crystal & symmetry & theory & result \\
\hline
Tl2Si2Se5 & Cmcm, orthorhombic & DFT (r2SCAN) & volume 30.9 Å³/atom \\
Tc3GeAs6 & R-3m & r2SCAN+rVV10 & magnetic moment 0.00 μB/atom \\